First-principles data

We ran DFT (r2SCAN) on Au8WNb in P4/m and found that its reflectance at 589 nm is 51.01 % and its extinction coefficient at 589 nm is 2.880.

When NbHf3C2Si2 in P-6m2 is calculated with EV93, the reflectance at 589 nm is 50.64 %, the refractive index at 589 nm is 3.417, the extinction coefficient at 589 nm is 2.860, the refractive index at 193 nm is 2.063 and the extinction coefficient at 193 nm is 2.292.

We ran DFT (PBEsol) on NbSrF6 in Fm-3m (under uniaxial strain of -1.2% in the [110] direction) and found that its reflectance at 589 nm is 3.031 %, its refractive index at 589 nm is 1.422, its extinction coefficient at 589 nm is 0.003, its refractive index at 193 nm is 2.068 and its extinction coefficient at 193 nm is 0.043.

When Cu3Ni in Pmm2 is calculated with DFT (r2SCAN), the reflectance at 589 nm is 65.27 %, the refractive index at 589 nm is 2.193, the extinction coefficient at 589 nm is 3.881, the refractive index at 193 nm is 1.010 and the extinction coefficient at 193 nm is 1.731.

We ran DFT (r2SCAN) on SnPd3 in P63/mmc (using the Ag3Sn cell parameters) and found that its reflectance at 589 nm is 63.28 %, its refractive index at 589 nm is 2.135, its extinction coefficient at 589 nm is 3.664, its refractive index at 193 nm is 1.227 and its extinction coefficient at 193 nm is 1.571.

We ran DFT (PBEsol) on GaAlIn2Te4 in Cm and found that its reflectance at 589 nm is 50.48 %, its refractive index at 589 nm is 4.822, its extinction coefficient at 589 nm is 2.248, its refractive index at 193 nm is 1.002 and its extinction coefficient at 193 nm is 2.308.

We ran rSCAN on Mo4W5Ta in P4/mmm (under biaxial strain of +3% in the (001) plane) and found that its reflectance at 589 nm is 58.10 %, its refractive index at 589 nm is 3.789, its extinction coefficient at 589 nm is 3.638, its refractive index at 193 nm is 1.042 and its extinction coefficient at 193 nm is 3.171.

When ordered TiP0.5Sb0.5 in P63/mmc (under uniaxial strain of -2% in the [11-20] direction) is calculated with DFT (r2SCAN), the reflectance at 589 nm is 43.02 %, the refractive index at 589 nm is 3.103, the extinction coefficient at 589 nm is 2.224, the refractive index at 193 nm is 1.806 and the extinction coefficient at 193 nm is 2.274.

We ran DFT (PBEsol) on CuCoW in I4mm (using the WRuCu cell parameters) and found that its reflectance at 589 nm is 57.66 %, its refractive index at 589 nm is 4.095, its refractive index at 193 nm is 1.201 and its extinction coefficient at 193 nm is 2.110.

When VTi2Si3C6 in P3m1 (+1% uniaxial strain along [11-20]) is calculated with DFT (r2SCAN), the reflectance at 589 nm is 35.87 %, the refractive index at 589 nm is 3.830, the extinction coefficient at 589 nm is 0.749, the refractive index at 193 nm is 1.756 and the extinction coefficient at 193 nm is 1.828.

We ran HSE06+BSE on GaY3O6 in Cmc21 (P = 2.5 GPa) and found that its reflectance at 589 nm is 11.90 % and its refractive index at 589 nm is 2.053.

We ran rMS-RPBEl on PdO2F5 in P1 (P = 1.5 GPa) and found that its reflectance at 589 nm is 14.17 %, its refractive index at 193 nm is 0.424 and its extinction coefficient at 193 nm is 1.721.

We ran DFT (r2SCAN) on Al6N2P3As in P3m1 (at 4 GPa) and found that its reflectance at 589 nm is 24.37 %, its refractive index at 589 nm is 2.949, its extinction coefficient at 589 nm is 0.056, its refractive index at 193 nm is 2.124 and its extinction coefficient at 193 nm is 2.637.

When Al2F3 in C2/m is calculated with DFT (PBEsol), the reflectance at 589 nm is 9.599 %, the refractive index at 589 nm is 1.704, the extinction coefficient at 589 nm is 0.478, the refractive index at 193 nm is 1.695 and the extinction coefficient at 193 nm is 0.671.

We ran DFT (PBEsol) on Ru7Ni in P-6m2 and found that its reflectance at 589 nm is 70.92 %, its refractive index at 589 nm is 4.813, its extinction coefficient at 589 nm is 5.693, its refractive index at 193 nm is 0.730 and its extinction coefficient at 193 nm is 2.652.

We ran DFT (r2SCAN) on Zr3Ru in Pm-3n and found that its reflectance at 589 nm is 65.90 %, its refractive index at 193 nm is 1.423 and its extinction coefficient at 193 nm is 2.352.

We ran DFT (PBEsol) on Al12NbHf3 in Im-3m (using the Ti3NbAl12 cell parameters) and found that its reflectance at 589 nm is 49.15 %, its refractive index at 589 nm is 2.475, its extinction coefficient at 589 nm is 2.719, its refractive index at 193 nm is 1.154 and its extinction coefficient at 193 nm is 2.818.

When BiAlO3 in C2/m (under biaxial strain of -1% in the (001) plane) is calculated with HSE06+BSE, the reflectance at 589 nm is 17.39 % and the refractive index at 589 nm is 2.430.

When Cu2SiSe3 in Cm (ordered Cm structure with 50% unlike-atom pairs) is calculated with DFT (r2SCAN), the reflectance at 589 nm is 30.45 %, the refractive index at 589 nm is 3.184, the extinction coefficient at 589 nm is 0.898, the refractive index at 193 nm is 2.189 and the extinction coefficient at 193 nm is 1.993.

We ran hybrid DFT (HSE06) on Zr4Sr4O11 in Amm2 and found that its reflectance at 589 nm is 13.40 %, its refractive index at 589 nm is 2.089, its extinction coefficient at 589 nm is 0.329, its refractive index at 193 nm is 2.452 and its extinction coefficient at 193 nm is 0.872.

We ran TPSS on MoZr2Si2 in P4/mbm ([110], [001] shear strain component = +5.4%) and found that its reflectance at 589 nm is 54.65 %, its refractive index at 589 nm is 3.719, its extinction coefficient at 589 nm is 3.245, its refractive index at 193 nm is 2.229 and its extinction coefficient at 193 nm is 2.509.

When AgLiTl2Br2Cl2 in Pmm2 is calculated with HSE06+BSE, the reflectance at 589 nm is 15.83 % and the refractive index at 589 nm is 2.322.

When As2SSe2 in C2/m is calculated with MN12-SX, the reflectance at 589 nm is 42.79 %, the refractive index at 589 nm is 4.564, the extinction coefficient at 589 nm is 0.977, the refractive index at 193 nm is 1.284 and the extinction coefficient at 193 nm is 2.202. Experiment gives As2SSe2 (amorphous) a refractive index of 2.7 (at 1550 nm).

We ran DFT (PBEsol) on Ga2Cu4VSc in P4/mmm (remark: not the ground state) and found that its reflectance at 589 nm is 59.90 %, its refractive index at 589 nm is 3.087, its extinction coefficient at 589 nm is 3.753, its refractive index at 193 nm is 1.161 and its extinction coefficient at 193 nm is 2.468.

When AuSbAs in P213 (P = 4 GPa) is calculated with DFT (PBEsol), the reflectance at 589 nm is 60.30 %, the refractive index at 193 nm is 1.127 and the extinction coefficient at 193 nm is 2.104.

We ran DFT (PBEsol) on Sr3GeO in Pnma (at 6 GPa) and found that its reflectance at 589 nm is 42.42 %, its refractive index at 589 nm is 3.666, its refractive index at 193 nm is 1.192 and its extinction coefficient at 193 nm is 1.227.

When WYAs3 in P21/m ((001) plane strained biaxially by -1.5%, remaining dimensions unchanged) is calculated with DFT (PBEsol), the reflectance at 589 nm is 40.93 %, the refractive index at 589 nm is 2.652, the extinction coefficient at 589 nm is 2.150, the refractive index at 193 nm is 1.625 and the extinction coefficient at 193 nm is 1.707.

We ran hybrid DFT (HSE06) on WV2HfO10 in P4 (P = 10 GPa) (remark: doubtful: two programs disagree under PBEsol) and found that its reflectance at 589 nm is 15.17 % and its extinction coefficient at 193 nm is 1.304.

When Al3Ag2IrHf3 in P-62m (P = 12 GPa) is calculated with DFT (PBEsol), the reflectance at 589 nm is 50.06 %, the refractive index at 589 nm is 2.875, the extinction coefficient at 589 nm is 2.831, the refractive index at 193 nm is 1.712 and the extinction coefficient at 193 nm is 2.243.

When SnAuPd in F-43m (using the AgAuSn cell parameters) is calculated with DFT (PBEsol), the reflectance at 589 nm is 56.95 %, the refractive index at 589 nm is 1.423, the extinction coefficient at 589 nm is 2.712, the refractive index at 193 nm is 0.953 and the extinction coefficient at 193 nm is 1.687.

We ran DFT (PBEsol) on B2 TiNi (P = 8 GPa) and found that its reflectance at 589 nm is 29.63 %, its extinction coefficient at 589 nm is 1.374, its refractive index at 193 nm is 0.762 and its extinction coefficient at 193 nm is 2.026.

We ran DFT (r2SCAN) on hexagonal MgB2 and found that its reflectance at 589 nm is 48.54 %, its extinction coefficient at 589 nm is 1.951, its refractive index at 193 nm is 2.228 and its extinction coefficient at 193 nm is 1.333.